* monoclinic TiHfSSe3 (Pm, #6): PBE+D3(BJ) density of states within about 0.4 eV of the Fermi level 0.233 states/eV per atom
* orthorhombic TiZr3 (Imm2, #44): PBE formation energy 0.04 eV per atom